| compound | case | functional | remark | E$_{upright}$/heaped − E$_{flat}$ [eV] |
|---|---|---|---|---|
| Zn_n cluster (n = 5) adsorbed on a 1T-phase HfS$_2$ monolayer | no reaction with the surface | r2SCAN+rVV10 | this method missed its lab check | 0.30 |